{"compound": "tetragonal Mo2WTaSi8", "space_group": "I-4m2", "system": "+3% biaxial strain parallel to (001), zero out-of-plane strain", "method": "GGA-PBE", "mean nearest-neighbour distance [Å]": 2.639, "distance from molybdenum to the closest atom in its first coordination shell [Å]": 2.654, "longest Mo bond length in the first coordination shell [Å]": 2.705}